Simulation summary

Compound & Symmetry & Functional & Remark & Formation energy referenced to the P2/m phases of Pb5SnS6 and Pb5SnSe6 [meV/atom] \\
\hline
monoclinic Pb5SnSeS5 & No. 6 & DFT-LDA & doubtful: it includes the strain energy of another functional's geometry & 7.115 \\